When a Zn atom (bonded to 3 O and 1 H; to 4 O without the defect; 1.73 Å from the defect) at an O vacancy holding one H (charge -1; as H on metal; the missing O was bonded to 1 In, 1 Ga and 2 Zn; nearest metals Ga at 1.7 Å, Zn at 1.9 Å, In at 2.1 Å, Zn at 2.2 Å and Zn at 3.4 Å) in a-InGaZnO₄ obtained at a quenching rate of 270 K ps⁻¹ is calculated with r2SCAN (remark: such values missed their lab check; a learned potential made the glass; metals trap two of the electrons, and in HSE06 such forms are almost never as stable as charge +1), the C_Q(⁶⁷Zn) is 31.2 MHz and the quadrupolar asymmetry parameter ηQ is 0.54.
We ran ωB97M-V//r2SCAN+rVV10 on the reaction CH3* + H* → CH4(g) (recombinative desorption) at two bonded surface atoms (Ga-CH3 and As-H) on biaxially strained GaAs(110) (+1.5% in plane, otherwise clean) (1.39 nm² cell) (remark: r2SCAN+rVV10 missed its lab check on barriers; a higher saddle may lie on the way) and found that its Ea is 1.84 eV and its Ea,rev (from adsorbed products) is 2.11 eV.
We ran PBEsol on r2SCAN geometries on an extra Rh atom in amorphous SiO₂ with one OH group per six Si (charge 0, mean over cells) (remark: not checked against measurements; the glass is a bond-switching model; a lower path may be missing) and found that its Em (10 Å, from lowest-energy site) is 1.60 eV.
We ran r2SCAN on a Ga atom (with a share of the trapped electrons; neighbours O at 1.85, 1.86 and 1.93 Å; nearest metal Ga at 2.47 Å; 4.62 Å from the defect) at interstitial H (charge -1; as a hydroxyl; nearest metals Ga at 2.5 Å, Ga at 2.7 Å, Ga at 3.1 Å, Ga at 3.3 Å and Ga at 3.3 Å) in amorphous Ga-Zn oxide (Ga:Zn = 2:1) (remark: a learned potential made the glass; metals trap two of the electrons; includes a lasting rearrangement of the glass) and found that its s-electron gain inside the atomic sphere vs. the same atom with no defect is 0.06.
We ran PBEsol (partly with r2SCAN force constants) + T-matrix and Boltzmann transport on interstitial Co in α-Al2O3 [R-3c] (charge +1, 2 unpaired electrons, no free-carrier scattering, 1e20 defects/cm³) (remark: the same calculation in r2SCAN missed its lab check on dopants that give free carriers; the defect's scattering is probably a little low; leaves out scattering by the defect's spin or reorientation) and found that its lattice thermal conductivity perpendicular to the c axis at 300 K is 27.8 W/m·K and its lattice thermal conductivity along the c axis at 300 K is 28.5 W/m·K.
When a B atom (in BCl; bonded to Cl, and to 4 Ta of the surface) of reacted BCl3 (split into BCl (on Ta) and 2 × Cl (on Ta)) on bare Ta(110) (coverage 0.81 per nm²) is calculated with r2SCAN on r2SCAN+rVV10 geometries (remark: other products may be lower), the Bader atomic charge q(B) in the electronic ground state is -0.13 e, the Bader charge on B in the core-hole state, including the charge of the hole is -0.92 e and the extra electrons in the adsorbate's Bader volumes with the core hole relative to the ground state (overestimate of charge transfer) is 1.35.
We ran optB88-vdW//rev-vdW-DF2 on cyclo[CH2CH2CH2CH2CHCH] adsorbed on Al/Ru-terminated RuAl(110) (remark: the same calculation in rev-vdW-DF2 missed its lab check on binding energies) and found that its Gibbs adsorption energy within the harmonic approximation at 200 °C and 10 Pa is 0.00 eV, its Gibbs adsorption energy within the harmonic approximation at 300 °C and 10 Pa is 0.26 eV and its Gibbs adsorption energy within the harmonic approximation at 400 °C and 10 Pa is 0.52 eV.
When a C atom (in C8H12Pt; bonded to H and 2 C, and to Si of the surface) of reacted Pt(MeCp)Me3 (split into C9H15Pt (on N and Si) and H (on N)) on bare (0001) β-Si₃N₄ (coverage 0.67 per nm²) is calculated with PBEsol ΔSCF on r2SCAN+rVV10 geometries (remark: not checked against measurements; the surface is metastable, as it has a lower form; other products may be lower), the core-level C 1s binding-energy shift (relative to C bonded to H, 2 C and Pt in gaseous Pt(MeCp)Me3, a mean over 2 such atoms) is -0.35 eV.
We ran PBEsol on r2SCAN geometries on Ta_i in amorphous Hf₄₁Si₁₁N₄₈ (relaxed from the largest voids, mean over sites) (remark: the same calculation in r2SCAN missed its lab check; a learned potential made the glass; other atoms move most in some hops; single hops understate the barrier to diffusion) and found that its energy barrier of the most facile single hop is 1.55 eV and its E_sol at the saddle point of the easiest hop, referenced to bulk Ta is 1.78 eV.
We ran ωB97X-D3(BJ) on gaseous ScEt2(OH) (name: diethyl(hydroxo)scandium) and found that its Sc partial atomic charge (Hirshfeld) is 0.60 e, its Hirshfeld charge on each ethyl group is -0.16 e and its Hirshfeld charge on the hydroxyl group is -0.28 e.
We ran PBEsol at r2SCAN's lattice on an yttrium atom occupying a zirconium lattice site paired with a silicon atom occupying a zirconium lattice site in monoclinic zirconia (charge -1, C1 symmetry) and found that its mean separation of the defect's silicon atom from 4 neighbouring oxygen atoms is 1.669 Å.
We ran r2SCAN+rVV10 on a gain peak (mostly the rock of CH3 bonded to N) in the infrared difference spectrum (after less before, reacting groups only, field normal to the surface, 20 cm-1 line width) of the step O-HfCl3* + Me2NNH2 → O-HfCl2(NHNMe2)* + HCl (earlier: HfCl4 binds at O-H and loses Cl as HCl) on α-cristobalite SiO2(101) with 4.9 single silanols per nm² (1.6 nm² cell) (remark: not checked against measurements; the product may have lower forms) and found that its per-cell gain in infrared absorption intensity, given as that of one equally tall line is 2.0 km/mol.